The reaction O-[C5H15N2Si]* + Ru(EtCp)2 → O-Ru(EtCp)* + [C5H15N2Si]EtCp (Ru(EtCp)2 = bis(ethylcyclopentadienyl)ruthenium) at a full inhibitor layer of tris(dimethylamino)(methyl)silane (bound by SiMe(NMe2)3 + H* → SiC5H15N2* + C2H7N; 1.4 per nm²), less one molecule per cell, on amorphous SiO2 film surface with an areal OH density of 4.1/nm² (1.45 nm² cell, gas at 10 Pa) was studied in transition-state theory on HSE06-D3(BJ)//r²SCAN+rVV10 (remark: not checked against measurements; from a constrained structure, not a true saddle; one patch of a glass that a learned potential made; the slab has a lower form; with estimated vibrations), where its log10 of the rate constant of the reaction from the adsorbed state in s⁻¹ (250 °C) equals -39.8. Within transition-state theory on optB88-vdW//r²SCAN+rVV10, the reaction N-H* + HfCp(OMe)3 → N-Hf(C5H5)(OMe)2* + MeOH (HfCp(OMe)3 = (cyclopentadienyl)trimethoxohafnium) at a full inhibitor layer of acetylacetone (enol) (bound by Hacac + NH2* → C5H7O2* + NH3; 3.4 per nm²) on a-Si3N4 slab terminated by NH2 (4.3 nm⁻²) and NH (4.3 nm⁻²) (1.16 nm² cell, gas at 10 Pa) (remark: not checked against measurements; from a constrained structure, not a true saddle; its edge-sharing tetrahedra may be unusually reactive; one patch of a glass that a learned potential made; the slab has a lower form; with estimated vibrations) is found to have a log10 of the rate constant of the reaction from the adsorbed state in s⁻¹ (250 °C) of -35.3. The reaction MoCl5 → MoCl4* + Cl* at a full inhibitor layer of pentanenitrile (bound by BuCN → C5H8N* + ½ H2; 2.7 per nm²) on bare tungsten(110) (1.48 nm² cell, gas at 10 Pa) was studied in transition-state theory on optB88-vdW//r²SCAN+rVV10 (remark: not checked against measurements; an unconfirmed saddle; the inhibitors move aside, over an unknown barrier; with estimated vibrations), where its log10 of the rate constant of the reaction from the adsorbed state in s⁻¹ (400 °C) equals 9.3. The reaction O-H* + Ru(cymene)(chd) → O-Ru(chd)(cymene·H)* (Ru(cymene)(chd) = (1,3-cyclohexadiene)(p-cymene)ruthenium) on amorphous HfO2 film surface with an areal OH density of 6.7/nm² (1.19 nm² cell, gas at 10 Pa) was studied in transition-state theory on optB88-vdW//r²SCAN+rVV10 (remark: r2SCAN+rVV10 missed its lab check on sticking probabilities; a lower path may exist; one patch of a glass that a learned potential made; with estimated vibrations), where its log10 of the rate constant of the reaction from the adsorbed state in s⁻¹ (250 °C) equals -1.9. The reaction O-[C3H9Si]* + MoF6 → O-MoF5* + [C3H9Si]F at a full inhibitor layer of (dimethylamino)trimethylsilane (bound by SiMe3(NMe2) + H* → SiC3H9* + C2H7N; 2.7 per nm²), less one molecule per cell, on amorphous Al2O3 film surface with an areal OH density of 7.2/nm² (1.11 nm² cell, gas at 10 Pa) was studied in transition-state theory on optB88-vdW//r²SCAN+rVV10 (remark: not checked against measurements; an unconfirmed saddle; one patch of a glass that a learned potential made; the slab has a lower form; with estimated vibrations), where its log10 of the rate constant of the reaction from the adsorbed state in s⁻¹ (400 °C) equals 4.8. Within transition-state theory on rev-vdW-DF2//r²SCAN+rVV10, the reaction Hf(NMe2)4 → Hf(NMe2)3* + NMe2* (Hf(NMe2)4 = tetrakis(dimethylamido)hafnium) at a full inhibitor layer of hexamethyldisilazane (bound by SiMe3(NHSiMe3) → Si2C6H18N* + ½ H2; 1.9 per nm²) on bare ruthenium(0001) (1.57 nm² cell, gas at 10 Pa) (remark: not checked against measurements; an unconfirmed saddle; the inhibitors move aside, over an unknown barrier; with estimated vibrations) is found to have a log10 of the rate constant of the reaction from the adsorbed state in s⁻¹ (250 °C) of -2.9. Within transition-state theory on optB88-vdW//r²SCAN+rVV10, the reaction [I]* + Ru(EtCp)2 → EtCp* + [I]Ru(EtCp) (Ru(EtCp)2 = bis(ethylcyclopentadienyl)ruthenium) at a full inhibitor layer of iodoethane (bound by EtI → C2H5* + I*; 2.7 per nm²), less one molecule per cell, on bare copper(111) (1.48 nm² cell, gas at 10 Pa) (remark: not checked against measurements; an unconfirmed saddle; with estimated vibrations) is found to have a log10 of the rate constant of the reaction from the adsorbed state in s⁻¹ (250 °C) of -4.5. The reaction Ru(EtCp)(dmpd) → Ru(EtCp)* + dmpd* (Ru(EtCp)(dmpd) = (2,4-dimethylpentadienyl)(ethylcyclopentadienyl)ruthenium) at a full inhibitor layer of butanal (bound by butanal → C4H7O* + ½ H2; 5.6 per nm²) on bare TiN(100) slab (1.78 nm² cell, gas at 10 Pa) was studied in transition-state theory on rev-vdW-DF2//r²SCAN+rVV10 (remark: not checked against measurements; a surface atom is drawn up, over an unknown barrier; from a constrained structure, not a true saddle; the inhibitors move aside, over an unknown barrier; with estimated vibrations), where its log10 of the rate constant of the reaction from the adsorbed state in s⁻¹ (250 °C) equals -62.6.